We ran DFT (PBEsol) on Ni–vacancy pair on the Si sublattice in NiSi (Pnma) (remark: the same calculation in r2SCAN missed its lab check on diffusion in compounds; its lowest form is Ni vacancy plus 2 × Ni on Si's site) and found that its migration energy Em (∥ b) is 0.78 eV, its Qb (formation plus migration), stoichiometric composition at 300 °C is 4.08 eV and its activated-state energy for defect transport in the b direction, measured from the unreconstructed structure is 0.64 eV.